formula; space group; system; method; remark; Voronoi spin population of the atom [electrons]; PAW-sphere s spin population of the atom [electrons]; net p-electron spin within the atom's projector augmented-wave sphere [electrons]; N_d↑ − N_d↓ in the atom's PAW sphere [electrons]
diamond cubic Si; Fd-3m; Pt on Si's site, charge -1, spin 1/2, about C1 symmetry, nucleus: Si with 4 Si at 2.35 to 2.36 Å, 3.73 Å from the atom with the most spin; HSE06; "not the lowest state that a search found; the ground state is unsure"; 0.034; 0.004; 0.010; 0.002